Computed values

At the SCAN+rVV10 level, a (112̄0)-oriented ordered ScTe₀.₅Se₀.₅ surface (space group P6₃/mmc, hexagonal) (9.7 Å thick layer) shows a work function φ of 3.26 eV. At the DFT (LDA) level, N at the O position in a sheet of Sn₂CdO₂Br₂ (25% N-doped) (remark: doubtful) shows a work function φ of 5.86 eV.